DFT results

According to GGA-PBEsol, a neutral Nb-on-Ge antisite defect (NbGe) in Nb6PtGe (space group No. 200) (32-atom cell, from the pure elements) has an energy of formation of 0.7 eV. At the HSE03 level, V8Cr (space group No. 139) shows a mean density of states in a window of roughly ±0.2 eV centred on EF of 1.310 states/eV per atom. At the HSE12s+SOC level, the (010) surface of GaAl2P2Sb (space group Cm) (6.0 Å film) shows an electron affinity χ of 4.9 eV. According to LDA, IrPtCo6Ni2 (space group No. 6) (remark: doubtful: it includes the strain energy of another functional's geometry) has a ΔHf of 0.1 eV/atom. At the r²SCAN level, Te at the I position (TeI) in ZrIBr2 (space group No. 40) (1 in 8) (remark: doubtful: it includes the strain energy of another functional's geometry) shows a substitution energy of 0.3 eV. At the GGA-PBEsol level, Bi at the W position (BiW) in tungsten diphosphide (space group No. 12) (1 in 12) shows a mean density of states in a window of roughly ±0.4 eV centred on EF of 0.350 states/eV per atom. At the GGA-PBEsol level, Cu substituting for Ni in CaNi2O5 (space group Cmcm) (25% Cu) (remark: not the ground state; doubtful) shows a net μ_spin per cell of 4.326 μ_B. At the HSE06 level, MnFeCo2 (space group No. 119) (remark: doubtful: the cell isn't fully relaxed) shows a ΔHf of -0.1 eV/atom.